DFT results

- gas-phase reaction HfCl4 + SiH(OSiH3)3 → HfHCl3 + SiCl(OSiH3)3, second reactant: a molecular model of a hydride; surface modeled: silica: r2SCAN-D4//ωB97X-D3(BJ) (remark: not checked against measurements) ΔH of reaction at 298 K 96.4 kJ mol⁻¹
- the gas-phase reaction SiF3(O2CH) → SiHF3 + CO2: ωB97M-V//PBE0-D3(BJ) (remark: not checked against measurements) enthalpy change of the reaction at 298 K 65.9 kJ mol⁻¹, Gibbs free energy change of the reaction at 298 K and 1 bar 25 kJ mol⁻¹, Gibbs free energy change of the reaction at 500 K and 1 bar -3 kJ mol⁻¹, Gibbs free energy change of the reaction at 700 K and 1 bar -32 kJ mol⁻¹
- gas-phase reaction Al(N(CH3)2)F2 → Al(N(CH3)2)F + F: r2SCAN+rVV10//PBE0-D3(BJ) (remark: not checked against measurements) molar reaction enthalpy at 298 K 645.9 kJ mol⁻¹
- gas-phase reaction CH3C(CH2)OH → CH2CCH2 + H2O: rev-vdW-DF2//PBE0-D3(BJ) (remark: not checked against measurements) molar reaction enthalpy at 298 K 116.8 kJ mol⁻¹
- gas-phase reaction GeI4 + NH3 → GeI3(NH2) + HI: ωB97M-V//PBE0-D3(BJ) in PySCF (remark: not checked against measurements) enthalpy change of the reaction at 298 K 57.5 kJ mol⁻¹
- gas-phase reaction AlH2(hfac) → Al(hfac) + H2, hfac: hexafluoroacetylacetonate: rev-vdW-DF2//PBE0-D3(BJ) (remark: not checked against measurements) molar reaction enthalpy at 298 K 114.5 kJ mol⁻¹
- the gas-phase reaction InH2(NHtBu) → InH + tBuNH2: ωB97M(2)//PBE0-D3(BJ) (remark: not checked against measurements) enthalpy change of the reaction at 298 K 27.0 kJ mol⁻¹
- gas-phase reaction SiH₂Cl₂ + H₂O₂ → SiH₂ClOOH + HCl: r2SCAN-D4//ωB97X-D3(BJ) ΔH of reaction at 298 K -1.9 kJ mol⁻¹
- oxidative addition reaction Pt(CH₃)₂(CO) + SiH₄ → PtH(SiH₃)(CH₃)₂(CO) in the gas phase: PBE0-D3(BJ)//ωB97X-D3(BJ) (remark: the same calculation in ωB97M-V missed its lab check on transition metals' reaction enthalpies; the bond is only partly broken in the product) ΔH of reaction at 298 K -84.5 kJ mol⁻¹
- the gas-phase reaction Co(Me-amd)2 → Co(Me-amd)(CH3) + CH3NCNCH3, Me-amd: N,N'-dimethylacetamidinate: PBE0-D3(BJ) (remark: not checked against measurements; a ground state's spin is unsure) molar reaction enthalpy at 298 K 235.1 kJ mol⁻¹, molar reaction entropy at 298 K, 1 bar 206 J/(mol K)
- gas-phase reaction Al(CH3CH(CH3)O)(CH3)2 + B(OH)(OSiH3)2 → Al(OB(OSiH3)2)(CH3)2 + CH3CH(CH3)OH, second reactant: a molecular model of boron's hydroxyl; surface modeled: silica: PW6B95-D3(BJ)//ωB97X-D3(BJ) (remark: not checked against measurements; the pair has a much lower bound form, so the molecule may stay on the site instead; the new group bends back onto the metal, which a surface may not allow) ΔH of reaction at 298 K -17.9 kJ mol⁻¹
- gas-phase reaction SbEt3 + H2O → SbEt2(OH) + C2H6: r2SCAN-D4//PBE0-D3(BJ) (remark: not checked against measurements) enthalpy change of the reaction at 298 K -50.0 kJ mol⁻¹
- the gas-phase reaction SeH(tBu) → Se + isobutane: PBE0-D3(BJ) (remark: not checked against measurements) enthalpy change of the reaction at 298 K 168.7 kJ mol⁻¹, ΔS of reaction at T = 298 K and p = 1 bar 119 J/(mol K)
- gas-phase reaction AlMe2(OtBu) → AlMe2(OH) + Me2C=CH2: r2SCAN-D4//PBE0-D3(BJ) (remark: not checked against measurements) enthalpy change of the reaction at 298 K 59.9 kJ mol⁻¹
- oxidative addition reaction Co(CO)₃ + HI → CoHI(CO)₃ in the gas phase: PW6B95-D3(BJ)//ωB97X-D3(BJ) (remark: the same calculation in ωB97M-V missed its lab check on transition metals' reaction enthalpies; the path may end in a higher isomer of the product) ΔH of reaction at 298 K -95.6 kJ mol⁻¹
- gas-phase reaction BH2F → BHF + H: RPBE//PBE0-D3(BJ) (remark: not checked against measurements) molar reaction enthalpy at 298 K 407.8 kJ mol⁻¹